Pb$_{3}$SnS$_{4}$ in No. 2, neutral Pb-on-Sn antisite defect, 32-atom cell, chemical potentials of the pure elements; optB88-vdW (remark: doubtful: it includes the strain energy of another functional's geometry); defect formation enthalpy ΔH$_{f}$: -0.25 eV